Within r²SCAN energies of spin-polarised determinants, the NV⁻ center in diamond with Ge at the cap site under (−1.6, −0.5, +0.2)% strain is found to have a zero-spin state above the triplet of 0.18 eV.
OV⁰ with C at a back site in 3C-SiC strained by (+1.4%, +1.4%, −0.6%) was studied in r²SCAN with broken-symmetry determinants, where its zero-spin state above the triplet equals 0.10 eV.
Within r²SCAN energies of spin-polarised determinants, VV⁰ in 3C-SiC with back Sn at (−0.2, −0.2, −0.2)% strain is found to have a zero-spin state above the triplet of 0.16 eV.